{"formula": "surface reaction Al(CH₃CH(CH₂)CH₃)Cl₂(ads) → AlCl₂(ads) + CH₃CH(CH₂)CH₃(ads) on IrAl(110), Al/Ir-terminated", "xc": "optB88-vdW//rev-vdW-DF2", "remark": "the same calculation in rev-vdW-DF2 missed its lab check; an earlier saddle may be higher", "activation barrier from the adsorbed reactant [eV]": 0.16, "energy of the transition state relative to the gas-phase reactant [eV]": -2.04}
{"formula": "CoSn-type NiIn", "xc": "PBEsol + Boltzmann transport", "remark": "the same calculation in r2SCAN missed its lab check", "electron mean free path at 295 K, as ρλ over the phonon-limited resistivity (along a) [nm]": 13.1, "electron mean free path at 295 K, as ρλ over the phonon-limited resistivity (along c) [nm]": 17.7, "current-weighted electron mean free path at 295 K (along a) [nm]": 16.0, "current-weighted electron mean free path at 295 K (along c) [nm]": 19.0}
{"formula": "the aqueous equilibrium [Co(H2O)6]³⁺ + CH2N5⁻ ⇌ [Co(CH2N5)(H2O)5]²⁺ + H2O", "case": "ligand, in any protonation state: 5-aminotetrazolate", "xc": "ωB97M-V/C-PCM//B3LYP-D4 with no outer waters", "remark": "the same calculation in ωB97M-V/SMD missed its lab check; a ligand is largely a radical, so the oxidation state is only formal", "log10 of the binding constant at 25 °C": 38.7}
{"formula": "polar orthorhombic (Pca21) ZrO2 with Ce on 6.25% of the cation sites", "case": "(111) film at 0% biaxial strain, one quasi-random Zr30Ce2O64 cell, single domain, axis 1 the long one and 3 along the polarization as counted from fluorite", "xc": "DFT (r2SCAN)", "remark": "not checked against measurements", "piezoelectric constant d33,f of a clamped film (along its normal) [pm/V]": -3.14}